First-principles data

When HfGeN2O (No. 107) is calculated with r2SCAN, the conduction-band effective mass is 0.20 m₀.